DFT results

As measured, TiO2 (anatase, I41/amd) has an electron mass of 1 m_e (approximate). Calculations on brookite (TiO2) with PBEsol yield a CBM effective mass of 1.45 mₑ. Experimentally, Kr (solid, Fm-3m) has an electron mass of 0.5 m_e (from Wannier series of methyl iodide impurity, impurity absorption spectra). With HSEsol, we obtain for Kr (P63/mmc) a CBM effective mass of 0.52 mₑ. With LDA, we obtain for KNbO3 (P4mm) (+5.4% shear strain between [110] and [001]) (remark: doubtful: the cells may differ in a second way, such as a distortion that only some of them made, so their differences needn't come from the stated change) a CBM effective mass of 0.42 mₑ. With LDA, we obtain for ZnNbVO6 (Cm) (uniaxial strain ∥ [100]: -2%) (remark: doubtful) a CBM effective mass of 2.83 mₑ. With LDA, we obtain for PdO2F2 (P-1) ((100) in-plane biaxial strain of +1.6%) a CBM effective mass of 1.89 mₑ. Calculations on tellurite (TeO2) (at a pressure of 8 GPa) with rev-vdW-DF2 yield a CBM effective mass of 0.50 mₑ. With MVS, we obtain for Ga4B3N7 (R3) a CBM effective mass of 0.51 mₑ. Calculations on AlBN2 (P-4m2) (+3% biaxial strain in the (110) plane) with LDA yield a CBM effective mass of 0.42 mₑ. Calculations on Li2O (Pnma) (at a pressure of 12 GPa) with PBEsol yield a CBM effective mass of 0.95 mₑ. With AM05, we obtain for PbHg4Te5 (I-4m2) a CBM effective mass of 0.11 mₑ. With mTASK, we obtain for Ba2SrZr2TiO9 (P-3m1) (same cell size and shape as Ba2SrZr2PbO9) a CBM effective mass of 0.83 mₑ. Calculations on Mg8TiSi3Se16 (Pm) with r²SCAN yield a CBM effective mass of 2.61 mₑ. Calculations on Lu2Cu2SrPbS6 (Amm2) (uniaxial [100] strain of +1.5%, laterally clamped) with HSE06 (remark: doubtful) yield a CBM effective mass of 0.62 mₑ. Calculations on Cu2Sc2Se2TeS (P1) with PBEsol (remark: doubtful: the gap is so narrow that the bands may be inverted) yield a CBM effective mass of 0.46 mₑ. With HSE06+D3(BJ), we obtain for C11H15CuCl2N2O2 (P1) (same cell size and shape as C11H15AuCl2N2O2) (remark: doubtful: the result may have an error that comes from the set-up or the analysis) a CBM effective mass of 8.72 mₑ. With r2SCAN-L, we obtain for Sr2SnGeO6 (C2/m) a CBM effective mass of 0.31 mₑ. With PBEsol, we obtain for CdSiN2 (I-42d) ((001) in-plane biaxial strain of -2.4%) a CBM effective mass of 0.31 mₑ. Calculations on CdMnS2 (Cm) (-0.5% biaxial strain in the (100) plane) with SCAN yield a CBM effective mass of 0.26 mₑ. Calculations on Sn6H16O4P2 (P-1) ((100) in-plane biaxial strain of +0.75%) with optB88-vdW yield a CBM effective mass of 0.57 mₑ. Calculations on Ba4N2S (Fd-3m) with PBEsol yield a CBM effective mass of 0.41 mₑ. Experimentally, CuGaS2 (I-42d) has an electron mass of 0.13 m_e (phase-shift-difference). Calculations on chalcopyrite CuGaS2 with GLLB-SC yield a CBM effective mass of 0.18 mₑ. As measured, SiO2 (amorphous) has an electron mass of 0.5 m_e (film, tunnelling effective mass, thermally grown thin oxide, Fowler-Nordheim tunnelling). With SG4, we obtain for β-cristobalite SiO2 (I-42d) a CBM effective mass of 0.56 mₑ. With rVV10, we obtain for C5FeO5 (C2/c) a CBM effective mass of 4.64 mₑ. Calculations on AsOFCl2 (P21/c) (at a pressure of 2 GPa) with rev-vdW-DF2 yield a CBM effective mass of 0.78 mₑ.